{"compound": "NbHfO₄ (niobium hafnium oxide)", "space_group": "Cmmm, #65", "method": "PBE", "volume per atom [Å^3/atom]": 12}
{"compound": "MoWSe₂Te₂", "space_group": "P6̄m2, #187", "method": "revPBE", "theoretical minimum vertical band gap [eV]": 0.372}
{"compound": "B2 GaCo", "space_group": "Pm3̄m, #221", "method": "MACE-MPA-0 (machine-learned potential)", "remark": "without LO-TO splitting", "maximum zone-center phonon frequency (no LO-TO splitting) [1/cm]": 208}
{"compound": "Ga3AlP4", "space_group": "Cm", "system": "+3% biaxial strain in the (001) plane, other dimensions held", "method": "GFN1-xTB (tight binding)", "strain energy per atom [meV atom⁻¹]": 18.79, "average of the two in-plane principal stresses (tension taken as positive) [GPa]": 4.218}
{"compound": "Heusler MnNi2Ge", "space_group": "Fm-3m", "method": "r²SCAN", "density of states within about 0.2 eV of the Fermi energy [states/eV per atom]": 0.544, "Fermi velocity averaged over the Fermi surface [10⁵ m/s]": 5.056, "spin polarization near the Fermi level [%]": -24.79, "Voigt–Reuss–Hill shear modulus [GPa]": 35.33, "Hill Young's modulus EH [GPa]": 99.26, "elastic tensor component C11 [GPa]": 181.8}
{"compound": "VMgPCl", "space_group": "P4/mmm, #123", "system": "-2.25% (001) biaxial strain, out-of-plane dimension fixed", "method": "PBEsol", "magnetization M [μB per atom]": 0.0}
{"compound": "MnCo", "space_group": "Pm-3m", "method": "PET-OMat-S (machine-learned potential)", "Voigt–Reuss–Hill shear modulus [GPa]": 96.32, "Hill Young's modulus EH [GPa]": 242.2, "elastic tensor component C11 [GPa]": 264.1, "elastic tensor component C12 [GPa]": 117.3, "elastic tensor component C44 [GPa]": 115.5, "Poisson's ratio from the Hill-averaged bulk and shear moduli": 0.257}
{"compound": "BiInSeTe₂", "space_group": "R3m, #160", "method": "MACE-MPA-0 (machine-learned potential)", "remark": "doubtful: it includes the strain energy of another functional's geometry", "E_form [eV atom⁻¹]": -0.3}